Computed values

Sr₂ZrO₄(010) in No. 55, film thickness 15.3 Å by mTASK (remark: doubtful: the result may have an error that comes from the set-up or the analysis) -> calculated smallest direct gap 3.929 eV
CdHg2ZnS4 in R3m, Ga substituting for Zn, 1 in 4 by LDA (remark: doubtful: it includes the strain energy of another functional's geometry) -> substitution energy 0.77 eV
Zr₂NbCN₂ in No. 139 by PET-OMAD-S (machine-learned potential) -> shear modulus (VRH average) 155.2 GPa, Young's modulus (Voigt–Reuss–Hill average) 380.8 GPa, C11 460.1 GPa, C12 202.7 GPa, C13 81.39 GPa, C33 455.5 GPa
FrNa₂AsS₄(100) in No. 121, film thickness 10.8 Å by HSE06 -> E_surf 0.23 J/m2
Fe2Ir in Cmcm by PBEsol (remark: not the ground state; doubtful) -> magnetic moment per atom 0.02 μ_B/atom
YTiGe in No. 139, neutral titanium antisite on the yttrium site, 30-atom supercell, elemental reference states by SevenNet-l3i5 (machine-learned potential) -> E_form 0.65 eV
Ta₃WMo₂(101) in No. 123, film thickness 9.1 Å by r2SCAN -> E_surf 3.36 J/m2
baryte (barium sulphate), (001) surface plane, film thickness 10.7 Å by PBEsol+D3(BJ) -> calculated smallest direct gap 5.269 eV
TiMnSb in No. 62 by BEEF-vdW (remark: doubtful) -> average DOS within approximately ±0.4 eV of the Fermi level 0.663 states/eV per atom, near-EF spin polarization -40.80 %, maximum site-projected spin moment 2.929 μ_B
MnFe₂Ni₄Ga in No. 38 by WC -> magnetic moment per atom 1.21 μ_B/atom
Ag2ZnAsSe2S2 in C2 by LDA -> average DOS within approximately ±0.4 eV of the Fermi level 0.312 states/eV per atom
K₃Ag₂AuAs₂ in No. 12 by PBEsol+D3 -> volume 25.5 Å^3/atom
Ca2RuCoSn4 in Pm by PBEsol -> volume 21.2 Å^3/atom
HfIr₆Si₄ in No. 187, neutral hafnium antisite on the iridium site (11-fold site), 33-atom supercell, elemental reference states by optPBE-vdW (remark: doubtful: it includes the strain energy of another functional's geometry) -> E_form 0.42 eV
Mg₂GeSi₂O₈ in No. 12, neutral magnesium monovacancy, 26-atom supercell, elemental reference states by r2SCAN -> E_form 9.08 eV
LiTl₂TiCl₆ in No. 148 by PBEsol -> average DOS within approximately ±0.2 eV of the Fermi level 0.664 states/eV per atom, near-EF spin polarization 100 %, maximum site-projected spin moment 0.830 μ_B
Ir4Co in R-3m by r2SCAN -> bulk elastic modulus 336 GPa
Sc5Ni2Bi in I4/mcm, neutral Sc interstitial, 32-atom cell by r2SCAN -> average DOS within approximately ±0.4 eV of the Fermi level 0.946 states/eV per atom
Mg₃Cd₄ZnO₈ in No. 25, neutral cadmium monovacancy (site 2 of 3), 32-site supercell by r2SCAN+D3(BJ)-ATM (remark: doubtful: the moment doesn't fit the electron count, so bands are partly filled on this k-mesh) -> total magnetization of the cell 1.75 μ_B, maximum site-projected spin moment 0.246 μ_B
bismuth oxytelluride (Bi₂O₂Te) in No. 139, substitutional chlorine on the tellurium site, site fraction 1/5 by r2SCAN (remark: doubtful: it includes the strain energy of another functional's geometry) -> substitution energy -1.05 eV
chalcopyrite silver aluminum diselenide in No. 122, substitutional cadmium on the silver site, site fraction 1/10 by optB86b-vdW (remark: doubtful: it includes the strain energy of another functional's geometry) -> substitution energy 0.57 eV
Ag₂CuAl₄ in No. 44 by r2SCAN -> average DOS within approximately ±0.2 eV of the Fermi level 0.329 states/eV per atom
CaIrPtSi₂(100) in No. 129, film thickness 6.1 Å by r2SCAN -> E_surf 1.57 J/m2
ZrGe in Pnma, (001) surface, 5.4 Å film by r2SCAN -> average DOS within approximately ±0.2 eV of the Fermi level 0.514 states/eV per atom